Computed values

| Compound | Symmetry | Case | Theory | Remark | Result |
|---|---|---|---|---|---|
| OH-terminated amorphous SiO2 (4.1 OH nm⁻²) | - | bis(cyclopentadienyl)ruthenium adsorbed on a full inhibitor layer of butylphosphonic acid (bound by BuPO3H2 + OH* → PC4H10O3* + H2O; 3.4 per nm²), less one molecule per cell,, lateral cell area: 1.45 nm² | transition-state theory on HSE06-D3(BJ)//r²SCAN+rVV10 | not checked against measurements; one patch of a glass that a learned potential made; the slab has a lower form; with estimated vibrations | Arrhenius parameter Ea of molecular desorption at 250 °C 0.86 eV; log10 of the molecular desorption rate constant in s⁻¹ at 150 °C 6.0; log10 of the molecular desorption rate constant in s⁻¹ at 250 °C 8.0; log10 of the molecular desorption rate constant in s⁻¹ at 350 °C 9.3 |
| cubic rocksalt (B1) Al0.67Sc0.33N with zinc and titanium substituting 4.17% and 4.17% of the cations, respectively | - | cell and ions relaxed to zero stress, single Al28Sc16Ti2Zn2N48 SQS cell | DFT (r2SCAN) | the same calculation in r2SCAN+rVV10 missed its lab check | energy relative to the wurtzite phase 134.6 meV per formula unit |
| gas-phase dissociative electron attachment e⁻ + InHEt → InH + C2H5⁻ | - | - | PBE0-D3(BJ)//ωB97X-D3(BJ) | not checked against measurements | Eth (thermochemical, 0 K) 1.31 eV |
| gas-phase reaction La(NHMe)3 → LaH(NHMe)2 + HN=CH2 | - | - | transition-state theory on ωB97M(2)//PBE0-D3(BJ) | not checked against measurements; the saddle lies below the separated products | log10[k∞(200 °C)/s⁻¹] -3.9; log10[k∞(300 °C)/s⁻¹] 0.0; log10[k∞(400 °C)/s⁻¹] 2.8 |
| In-Ga-O in the amorphous phase (In:Ga at. ratio 1:5) | - | O atom (bonded to 3 Ga at 1.81 to 2.31 Å), pristine, quenched model 2 | HSE06 on r²SCAN geometries | such values missed their lab check; a learned potential made the glass; the sign means little, as η is near 1 | oxygen-17 quadrupolar coupling C_Q -5.18 MHz |
| CoCp2 adsorbed on bare RuAl(110) | - | molecular adsorbate, areal density 1.00 nm⁻² | rev-vdW-DF2 | the same calculation in r2SCAN+rVV10 missed its lab check; partly dissociated, with a bond stretched by over 18%; at best metastable, as a reacted form is lower in r2SCAN+rVV10 | binding energy to the surface (negative if bound) -2.21 eV |
| Ga-Zn-O in the amorphous phase (Ga:Zn at. ratio 5:1) | - | O atom (neighbours Ga at 1.83 Å (which has 4 O), Ga at 1.90 Å (3 O), Zn at 1.99 Å (4 O); 3.01 Å from the defect) at an O vacancy (charge 0; the missing O was bonded to 2 Ga and 1 Zn; nearest metals Ga at 1.6 Å, Ga at 1.8 Å, Zn at 2.5 Å, Ga at 3.0 Å and Ga at 3.3 Å) | r²SCAN ΔSCF | not checked against measurements; a learned potential made the glass | O 1s chemical shift in binding energy, referenced to the average of all O sites in the defect-free film -0.58 eV |
| gas-phase dissociative ionization e⁻ + CoCp(N2) → Co(N2) + Cp⁺ + 2 e⁻ | - | - | ωB97M-V//ωB97X-D3(BJ) | not checked against measurements; a ground state's spin is unsure; spin-contaminated | Eth (thermochemical, 0 K) 12.00 eV |
| InGaZnO4 in a low-density amorphous state at 5.24 g/cm³ | - | Ga atom (bonded to 4 O at 1.79 to 1.86 Å), pristine, quenched model 5 | r²SCAN with semicore states | such values missed their lab check; a learned potential made the glass | C_Q(⁷¹Ga) 16.4 MHz |
| wurtzite AlN | P63mc | interstitial W, neutral, averaged over directions | HSE06 (partly with r²SCAN force constants) + T-matrix and Boltzmann transport | the same calculation in r2SCAN missed its lab check; from a small supercell, whose images affect the defect strongly | defect density threshold for 10% suppression of κph at room temperature 1.6e+18 cm⁻³; defect density threshold for 50% suppression of κph at room temperature 2.2e+19 cm⁻³ |
| H2O on GaAs(110) with every top Ga capped by one OH and every top As capped by one H | - | molecular adsorbate, areal density 0.74 nm⁻² | rev-vdW-DF2//r²SCAN+rVV10 | not checked against measurements; the surface is metastable, as it has a lower form; at best metastable, as a reacted form is lower in r2SCAN+rVV10 | binding energy to the surface (negative if bound) -0.66 eV |
| antipolar o-HfO2 (100) film (Pbca, freestanding, 6 cation layers thick) | - | indexing cell 10.0 Å × 5.2 Å × 5.0 Å, NH3 uptake of 2 per 26 Å² per side | one-shot HSE06 on r²SCAN+rVV10 orbitals and geometries | not checked against measurements; sensitive to the arrangement of H; the k-mesh can miss a band edge | ionisation potential averaged over the two faces 5.53 eV |